DFT results

Within rev-vdW-DF2//r2SCAN+rVV10, the reaction BH3(g) + H* → BH2* + H2(g) (exchange with a surface group; the two bonds swap partners) at a surface Si atom on Si(001)-(2×1):H at an in-plane strain of −1.5% (periodic surface cell, 2.29 nm²) (remark: not checked against measurements) is found to have an adsorption energy before reaction (negative if bound) of -0.81 eV, an E(separated products) − E(separated reactants) of -0.10 eV, an E(adsorbed products) − E(separated reactants), before desorption of -0.13 eV and an E_des (product) of 0.03 eV. Within rev-vdW-DF2//r2SCAN+rVV10, the reaction O-TaCl4* + AlMe3 → O-TaMeCl3* + AlMe2Cl (ligand swap with a co-reactant; following O-H* + TaCl5 → O-TaCl4* + HCl; the grafted Ta is bonded to one O and one OH of the surface) on hydroxylated (101) surface of α-cristobalite SiO2, 4.9 OH nm⁻², all single silanols (periodic surface cell, 1.63 nm²) (remark: not checked against measurements) is found to have an adsorption energy before reaction (negative if bound) of -0.90 eV, an E(separated products) − E(separated reactants) of -0.14 eV, a reaction energy ΔE, separated reactants → separated products, at the most favorable site found of -0.28 eV, an E(adsorbed products) − E(separated reactants), before desorption of -1.33 eV and an E_des (product) of 1.19 eV.